Calculated properties

CrSiS3 (space group #148) | the RPA on parting layers (on PBEsol's orbitals, with r²SCAN+rVV10's spacing and relaxation) | ACFDT-RPA exfoliation energy E_exf 17.5 meV Å⁻²
ErBiCl6 (space group #38) | the RPA on parting layers (on PBEsol's orbitals, with r²SCAN+rVV10's spacing and relaxation) | ACFDT-RPA exfoliation energy E_exf 12.6 meV Å⁻²
Mg2Ga2Se3S2 (space group P-3m1) | the RPA on parting layers (on PBEsol's orbitals, with r²SCAN+rVV10's spacing and relaxation) | ACFDT-RPA exfoliation energy E_exf 13.4 meV Å⁻²
InAsSe (space group #62) | the RPA on parting layers (on PBEsol's orbitals, with r²SCAN+rVV10's spacing and relaxation) | ACFDT-RPA exfoliation energy E_exf 21.4 meV Å⁻²
PbO (space group #63) | the RPA on parting layers (on PBEsol's orbitals, with r²SCAN+rVV10's spacing and relaxation) | ACFDT-RPA exfoliation energy E_exf 20.6 meV Å⁻²
LiBiBr4 (space group C2/m) | the RPA on parting layers (on PBEsol's orbitals, with r²SCAN+D4's spacing and relaxation) | ACFDT-RPA exfoliation energy E_exf 9.4 meV Å⁻²
Tl2SnAs2O6 (space group #164) | the RPA on parting layers (on PBEsol's orbitals, with r²SCAN+rVV10's spacing and relaxation) | ACFDT-RPA exfoliation energy E_exf 20.6 meV Å⁻²
Hg2SiO4 (space group #70) | the RPA on parting layers (on PBEsol's orbitals, with r²SCAN+D4's spacing and relaxation) | ACFDT-RPA exfoliation energy E_exf 45.0 meV Å⁻²
Li2SnI6 (space group #162) | the RPA on parting layers (on PBEsol's orbitals, with r²SCAN+rVV10's spacing and relaxation) | ACFDT-RPA exfoliation energy E_exf 10.6 meV Å⁻²
ilmenite TiSnO3 | the RPA on parting layers (on PBEsol's orbitals, with r²SCAN+U+rVV10's spacing and relaxation) | ACFDT-RPA exfoliation energy E_exf 11.9 meV Å⁻²
InSbBr6 (space group #5) | the RPA on parting layers (on PBEsol's orbitals, with r²SCAN+rVV10's spacing and relaxation) | ACFDT-RPA exfoliation energy E_exf 10.6 meV Å⁻²
αII-VO(PO4) | the RPA on parting layers (on PBEsol's orbitals, with r²SCAN's spacing and relaxation) | ACFDT-RPA exfoliation energy E_exf 20.6 meV Å⁻²
1T-Sc2CCl2 (space group P-3m1) | the RPA on parting layers (on PBEsol's orbitals, with r²SCAN+rVV10's spacing and relaxation) | ACFDT-RPA exfoliation energy E_exf 11.8 meV Å⁻²
NdBiO2Br2 (space group #99) | the RPA on parting layers (on PBEsol's orbitals, with r²SCAN+D4's spacing and relaxation) | ACFDT-RPA exfoliation energy E_exf 18.4 meV Å⁻²
AlAsO3 (space group R-3) | the RPA on parting layers (on PBEsol's orbitals, with r²SCAN+rVV10's spacing and relaxation) | ACFDT-RPA exfoliation energy E_exf 8.0 meV Å⁻²
AlHS (space group #58) | the RPA on parting layers (on PBEsol's orbitals, with r²SCAN+D4's spacing and relaxation) | ACFDT-RPA exfoliation energy E_exf 10.1 meV Å⁻²
GaTeI (space group #58) | the RPA on parting layers (on PBEsol's orbitals, with r²SCAN+rVV10's spacing and relaxation) | ACFDT-RPA exfoliation energy E_exf 10.9 meV Å⁻²
Mg2Ga2S5 (space group #164) | the RPA on parting layers (on PBEsol's orbitals, with r²SCAN+rVV10's spacing and relaxation) | ACFDT-RPA exfoliation energy E_exf 13.0 meV Å⁻²
Lu2CCl2 (space group R-3m) | the RPA on parting layers (on PBEsol's orbitals, with r²SCAN+rVV10's spacing and relaxation) | ACFDT-RPA exfoliation energy E_exf 11.2 meV Å⁻²
Cd(OH)Cl (space group #186) | the RPA on parting layers (on PBEsol's orbitals, with r²SCAN+rVV10's spacing and relaxation) | ACFDT-RPA exfoliation energy E_exf 41.2 meV Å⁻²
LaBiOS2 (space group #129) | the RPA on parting layers (on PBEsol's orbitals, with r²SCAN+rVV10's spacing and relaxation) | ACFDT-RPA exfoliation energy E_exf 33.8 meV Å⁻²
CdS2O6F2 (space group #148) | the RPA on parting layers (on PBEsol's orbitals, with r²SCAN+rVV10's spacing and relaxation) | ACFDT-RPA exfoliation energy E_exf 6.9 meV Å⁻²
CuAlP2S6 (space group #146) | the RPA on parting layers (on PBEsol's orbitals, with r²SCAN+rVV10's spacing and relaxation) | ACFDT-RPA exfoliation energy E_exf 15.6 meV Å⁻²
NaCHN4·H2O (space group #51) | the RPA on parting layers (on PBEsol's orbitals, with r²SCAN+rVV10's spacing and relaxation) | ACFDT-RPA exfoliation energy E_exf 44.7 meV Å⁻²